First-principles data

Q: What does r2SCAN+rVV10 with HSE06 band edges give for P-4m2 InGaAs2(100) [zincblende (110)] on P63/mmc BN(0001)?
A: The valence band offset of InGaAs2 with respect to BN is 1.88 eV and the conduction band offset of InGaAs2 with respect to BN is -3.08 eV.